Calculated properties

formula & space group & functional & remark & energy of mixing from SrLaPSe and SrLaPTe in the R3m structure [meV/atom] \\
\hline
Sr₃La₃P₃TeSe₂ & Cm & MS2 & doubtful: it includes the strain energy of another functional's geometry & 8.642 \\